DFT results

tBuCOOH adsorbed on amorphous SiO2 with 4.1 F per nm², intact molecule, surface coverage 0.69 nm^-2 | r²SCAN+rVV10 (remark: not checked against measurements; one small patch, and a learned potential made the glass; the surface is metastable, as it has a lower form) | binding energy to the surface (negative if bound) -0.68 eV
H2 adsorbed on Ru(0001) precovered with 1.3 dmbd per nm², 1.59 nm² cell, dmbd: 2,3-dimethylbutadiene | rev-vdW-DF2 (remark: this method missed its lab check on clean surfaces) | ΔE_ads (negative for stable adsorption) -0.47 eV
ClF3 on Si(111) whose top Si atoms each carry one H, intact molecule, surface coverage 0.87 nm^-2 | rev-vdW-DF2//r²SCAN+rVV10 (remark: not checked against measurements; at best metastable, as a reacted form is lower in r2SCAN+rVV10) | binding energy to the surface (negative if bound) -0.39 eV
SiCl2 bound to hydroxylated monoclinic HfO2(-111), areal OH densities: terminal 2.3/nm², bridging 2.3/nm², intact molecule, surface coverage 0.76 nm^-2 | RPBE-D3//r²SCAN+rVV10 (remark: not checked against measurements; at best metastable, as a reacted form is lower in r2SCAN+rVV10) | binding energy to the surface (negative if bound) -1.41 eV
FeCp2 adsorbed on hydroxylated α-Al2O3(0001), with 15.3 bridging OH per nm², coverage 0.73 per nm², intact | RPBE-D3//r²SCAN+rVV10 (remark: not checked against measurements) | binding energy to the surface (negative if bound) -0.77 eV
MoO2Br2(ads) on O-precovered Mo(110) with an O areal density of 10.7 × 10^14 cm⁻², surface cell area 1.12 nm² | optB88-vdW//rev-vdW-DF2 (remark: the same calculation in rev-vdW-DF2 missed its lab check on clean surfaces; the layer rearranges into a higher form than its reference, and a lower one may exist; it may split as it lands; the layer has a lower arrangement that the search missed) | ΔE_ads (negative for stable adsorption) -2.87 eV | coverage-induced change in adsorption energy from the clean surface (positive if weaker) 2.51 eV
SiHCl3 on F-terminated monoclinic ZrO2(-111), 18.0 F per nm², intact molecule, surface coverage 0.75 nm^-2 | rev-vdW-DF2//r²SCAN+rVV10 (remark: not checked against measurements; the surface is metastable, as it has a lower form) | binding energy to the surface (negative if bound) -0.36 eV
CH3F adsorbed on a bare TiSi2 (C54) (001) slab, intact molecule, surface coverage 0.64 nm^-2 | RPBE (remark: not checked against measurements; the thin slab distorts; the surface is metastable, as it has a lower form) | binding energy to the surface (negative if bound) -0.22 eV
H2O on the bare (110) surface of rutile TiO2, intact molecule, surface coverage 0.87 nm^-2 | RPA+rSE@PBEsol//r²SCAN+rVV10 (remark: this method missed its lab check; depends on the slab's thickness) | binding energy to the surface (negative if bound) -1.21 eV
adsorbed CO2 on silicon-terminated MoSi2(10-11) (hexagonal polymorph) | rev-vdW-DF2 (remark: this method missed its lab check) | ΔE_ads (negative for stable adsorption) -0.63 eV | formation energy w.r.t. H2O(g) + CH4(g) + H2(g) 1.35 eV
W(CO)6/W(110) adsorption system | rev-vdW-DF2 (remark: this method missed its lab check) | ΔE_ads (negative for stable adsorption) -0.38 eV | ΔEf [W(s), CH4(g), H2O(g), H2(g) reference] 11.16 eV
atomic Cl adsorbed on bare β-Si3N4(10-10), coverage 0.76 per nm² | rev-vdW-DF2//r²SCAN+rVV10 (remark: not checked against measurements) | binding energy to the surface (negative if bound) -4.70 eV | adsorption energy per half Cl2 molecule consumed, free Cl2 as reference -3.28 eV
GaEt3 adsorbed on a free sheet of graphene, intact molecule, surface coverage 0.77 nm^-2 | RPBE-D3//r²SCAN+rVV10 (remark: not checked against measurements) | binding energy to the surface (negative if bound) -0.70 eV